Within DFT (r2SCAN), Ti3Ta2Mo2Zn (P4/mmm, No. 123) is found to have a ρ of 9.65 g/cm³, a decomposition energy (negative if stable) of 28 meV/atom, a cohesive energy of 5.48 eV/atom and a DOS at EF of 1.27 per eV per atom.
Mn2ZnAs2 (P2/m, No. 10) was studied in hybrid DFT (HSE06), where its calculated smallest valence-to-conduction band separation at the same k-point equals 0.99 eV.
CaPd2Al3 (P6/mmm) was studied in DFT (PBE), where its average volume per atom equals 18.2 A^3/atom.
Within at 0 K, r2SCAN, AgAlCl4 (Pmn21, No. 31) is found to have a largest clamped electro-optic coefficient of 4.10 pm/V, a maximum n³r (clamped) of 20.8 pm/V and a maximum ratio of clamped n³r to the dielectric constant in the field direction of 2.72 pm/V.
Pd3Sb (Fm-3m) was studied in r2SCAN, from the optical spectrum, where its conduction-electron plasma energy equals 7.22 eV.
Zr3Mo3Si2P (P-62m) was studied in DFT (PBE), where its E_form equals -0.77 eV/atom.
KGe2I5 (I4/mcm) was studied in r2SCAN+rVV10, where its net magnetic moment μ equals 0.00 μ_B/atom.
2H-NbS2 was studied in rev-vdW-DF2, where its ρ equals 4.60 g/cm³, its decomposition energy (negative if stable) equals -18 meV/atom and its DOS at EF equals 0.92 per eV per atom. When it is measured, the density is 4.41 g/cm³ (hexagonal).